- Li2SbNbO6 [P4/mmm]: MACE-MPA-0 (machine-learned potential) (remark: without LO-TO splitting) ω_max(Γ) 809 cm⁻¹
- hexagonal CaPt₂Al₉ [P6/mmm], (0001)-plane biaxial strain: +2%: GGA-PBEsol density of states within about 0.4 eV of the Fermi energy 0.367 states/eV per atom
- orthorhombic NbZr₃C₂Ge₂ [Cmm2]: SevenNet-0 (machine-learned potential) atomic volume 20 A^3/atom
- hexagonal close-packed Mg, +2.25% uniaxial strain parallel to [112̄0]: GGA-PBEsol avg. transverse strain ε_T -1.081 %
- orthorhombic BaPbTi₂O₆ [Pmm2]: r²SCAN (remark: doubtful: it relaxed to a cell whose proportions differ from the given one's by over 8%) reciprocal of the direction-averaged inverse hole effective mass 1.208 m₀
- cubic ZnIn [Pm3̄m]: WC+SOC density of states within about 0.2 eV of the Fermi energy 0.396 states/eV per atom, average v_F 15.31 10⁵ m/s
- ZrSnSe₄, sheet: GGA-PBEsol formation enthalpy -0.8 eV per atom
- orthorhombic TiV₂NbO₈ [Cmmm], (001)-plane biaxial strain: -0.5%: GGA-PBEsol density of states within about 0.4 eV of the Fermi energy 0.452 states/eV per atom, spin polarisation near the Fermi level 85.86 %, maximum site-projected spin moment 1.295 Bohr magnetons, energy relative to the unstrained structure 0.729 meV atom⁻¹, average in-plane stress (σ_xx + σ_yy)/2 (tensile > 0) -1.989 GPa
- hexagonal GeS [P6₃/mmc]: RPBE (remark: doubtful: it includes the strain energy of another functional's geometry) energy relative to the rock-salt phase 82.68 meV atom⁻¹
- Sn2TiS3Se3 [P3m1]: PBE0 calculated energy gap 1.6 eV
- inverse perovskite Sc₃AlC: r²SCAN bulk modulus B_0 105 GPa
- Ca4HfN4 [P-1], -1% biaxial strain in the (100) plane: GGA-PBEsol conduction-band effective mass 0.39 m₀